Computed values

ZnSnBi2 intermetallic [I-42d, No. 122] was studied in LDA, where its elastic constant C33 equals 62.52 GPa, its elastic constant C44 equals 25.50 GPa, its Poisson's ratio (Hill average) equals 0.305, its longitudinal speed of sound in a polycrystal equals 3.031 km/s, its transverse speed of sound in a polycrystal equals 1.605 km/s and its elastic Debye temperature equals 166.9 K. Within LDA, chalcopyrite CuGaSe2 [I-42d] is found to have a formation energy of -0.46 eV/atom. Experiment gives it a formation enthalpy of -316.6 kJ/mol, or -0.8203 eV/atom. Within r2SCAN, Y2S2Te [P-3m1, No. 164] is found to have a formation energy of -2.17 eV/atom. Within HSE06, Pb3Sn3S4Se2 [P3m1, No. 156] (+2% uniaxial strain along [0001], other dimensions held) is found to have a calculated smallest direct gap of 0.604 eV. Within PBEsol, PtCuAl2 intermetallic [Cm, No. 8] is found to have a formation energy of -0.59 eV/atom. Within B3LYP, francium cesium lead fluoride (FrCsPb2F6) [Fm-3m, No. 225] (-0.8% biaxial strain in the (111) plane) is found to have a calculated smallest direct gap of 4.459 eV, an energy relative to the unstrained cell of 0.489 meV/atom and a mean in-plane stress, positive in tension of -0.408 GPa. MgSnP2O8 [C2/m, No. 12] (-1% biaxial strain in the (100) plane) was studied in mTASK, where its calculated band gap equals 5.08 eV. ZnY2O4 [Cmcm] was studied in vdW-DF-cx, where its mean electron effective mass equals 0.37 m_e. zinc cadmium nitride (ZnCdN12) [P1, No. 1] was studied in PBEsol, where its calculated band gap equals 2.98 eV. Within PBEsol, L10 iron platinum [P4/mmm, No. 123] (at 3 GPa) (remark: without LO-TO splitting) is found to have a highest zone-center phonon frequency of 247 cm-1. La2PtAl3 intermetallic [R-3m, No. 166] was studied in HSEsol (remark: without LO-TO splitting), where its highest zone-center phonon frequency equals 316 cm-1. niobium zirconium titanium nitride (NbZr2TiN4) [Pmm2, No. 25] was studied in vdW-DF2 (remark: doubtful: it includes the strain energy of another functional's geometry), where its formation energy equals -1.64 eV/atom.